Simulation summary

- amorphous gallium-zinc oxide (1:2 Ga:Zn), H atom (neighbours Ga at 1.73 Å (which has 4 O), Zn at 1.82 Å (3 O); nearest O at 2.55 and 2.92 Å) at an O vacancy holding one H (charge +1; as H on metal; the missing O was bonded to 2 Ga and 1 Zn; nearest metals Zn at 1.9 Å, Ga at 2.0 Å, Ga at 2.4 Å, Zn at 3.2 Å and Ga at 3.3 Å): r2SCAN (remark: such values missed their lab check, which had only other elements; a learned potential made the glass; the sign means little, as η is near 1) C_Q(²H) 0.037 MHz, ηQ 0.97
- anatase titanium dioxide in No. 141, point defect Zn(Ti), net spin 1 μB at charge +1 and 0 μB at charge 0: r2SCAN (remark: the same atoms are lower as another defect; from an extrapolated curve; such values missed their lab check) reorganisation energy λ for q = +1, starting at the q = 0 equilibrium geometry 0.84 eV, HR factor, q = +1, starting at the q = 0 geometry 20
- hexagonal lanthanum oxide in No. 164, (Zr(La)–Hf(La)) defect complex, charge +1, spin 1/2, about Cs symmetry, nucleus: Hf with 6 O at 2.12 to 2.14 Å, part of the defect, 4.0 Å from the atom with the most spin: DD-PBE0 on HSE06 geometries (remark: this charge is never the stable one) integrated spin magnetization in the atom's Voronoi volume 0.005 electrons
- bare Ag(111), ordered monolayer of the sulfonic acid C18H38O3S (R-SO3H → RSO3* + ½ H2, R = octadecyl), 3.47 molecules per nm², 1 per cell: rev-vdW-DF2 (remark: this kind of calculation missed its lab check; such changes were mostly too negative) work function change upon coating 0.71 eV
- amorphous indium-zinc oxide (2:1 In:Zn), O atom (bonded to 3 In and 1 Zn; to 4 In without the defect; 3.33 Å from the defect) at an O vacancy holding one H (charge -1; as H on metal; the missing O was bonded to 3 In; nearest metals In at 1.9 Å, In at 2.0 Å, In at 2.7 Å, Zn at 3.0 Å and Zn at 3.1 Å): LAK on r2SCAN geometries (remark: such values missed their lab check; a learned potential made the glass; it may ionize in a larger cell; metals trap two of the electrons, and in HSE06 such forms are almost never as stable as charge +1) ¹⁷O quadrupole coupling constant (C_Q) 2.63 MHz
- beta-Ga2O3 in C2/m, Sb on Ga's site, on the Ga site with 6 O neighbours at a mean 2.00 Å, net spin 0 μB at charge +2 and 1 μB at charge +1: DD-r2SCAN (remark: one charge is never the lowest (negative U); from an extrapolated curve; such values missed their lab check) reorganisation energy λ for q = +1, starting at the q = +2 equilibrium geometry 1.20 eV, HR factor, q = +1, starting at the q = +2 geometry 25
- polar Pca2₁ HfO2 containing Sc on 6.25% of cation sites together with compensating O-site vacancies on 1.56% of O sites, (001) film at +1% biaxial strain, one quasi-random Hf30Sc2O63 cell, uniform polarization reversal through the tetragonal structure: r2SCAN+rVV10 (remark: not checked against measurements; the tetragonal structure is distorted) transition-state energy for polarization switching, relative to the initial polar state 67.3 meV per formula unit, energy of the polarization-reversed state with respect to the starting state, for a fixed dopant arrangement 5.8 meV per formula unit, half of the polarisation reversal 2P_s along the c-axis 47.1 μC/cm²
- *(CH3)3CNH2 → *(CH3)3CNH + *H on (CH3)3CN*-precovered Mo(110), 2.9 (CH3)3CN* nm⁻², 1.75 nm² cell: r2SCAN+rVV10//rev-vdW-DF2 (remark: the same calculation in rev-vdW-DF2 missed its lab check on clean surfaces' barriers; the clean surface's cell may differ in width) change in transition-state energy from the clean surface, with both energies relative to the gas 1.11 eV
- monoclinic P21/c Hf0.5Zr0.5O2 doped with 12.5% Ti on the cation sites, clamped to the polar phase's (001) plane at -2% biaxial strain, in its own lowest orientation, one quasi-random Hf14Zr14Ti4O64 cell: PBEsol (remark: not checked against measurements) minimum pseudocubic lattice parameter 4.892 Å, intermediate edge length of the pseudocubic cell 5.121 Å, long-axis lattice parameter of the pseudocubic cell 5.317 Å
- (101) surface of α-cristobalite SiO2 with a single-silanol density of 4.9 nm⁻², C atom (in C4H9AlO; bonded to 2 H and Al) of the adsorbed product of the step O-AlMe(OiPr)* + H → O-Al(OiPr)(CH2)* + H2 (earlier: AlMe2(OiPr) monomer binds at O-H and loses Me as CH4), coverage 0.61 per nm²: PBEsol ΔSCF on r2SCAN+rVV10 geometries (remark: not checked against measurements; the product may have lower forms; about the mean of a spin-split line) C 1s core-level shift (CLS) referenced to C coordinated by 3 H and Al in the free Al(CH3)2(OiPr) molecule 0.39 eV
- zinc-blende gallium arsenide in No. 216, (H(i)–Ga(As)) defect complex, in its lowest form at each charge: r2SCAN (remark: the spin is unsure) trace of the relaxation volume tensor for q = +1, EF at the VBM 13.1 Å^3, relaxation volume at charge +1, Fermi level at the bottom of the conduction band 30.9 Å^3, (dE_f/dε_∥)_min over orientations, (001) biaxial strain, tension positive, q = +1, EF = E_VBM -68 meV/%, maximum dE_f/dε over defect orientations for biaxial tensile strain in the (001) plane, q = +1, EF at the VBM -68 meV/%, minimum ∂E_form/∂ε over orientations, uniaxial tension along [110] with lateral relaxation, charge state +1, Fermi level at Ev -77 meV/%, max ∂E_form/∂ε for [110] uniaxial stress, tension positive, maximum taken over orientations, charge state q = +1, εF = VBM 10 meV/%
- aqueous Si(OH)2F-OSi(OH)3 + HF2⁻ reaction (Si–O cleavage, SiO2 cluster model), 2 further explicit waters, etchant at 1 mol/L, an alternative to the lowest path found, associative path: LC-ωPBE-D3(BJ)/SMD//B3LYP-D4 (remark: this method missed its lab check) ΔG‡(25 °C, largest rise from reactants or any earlier minimum) 48.6 kJ/mol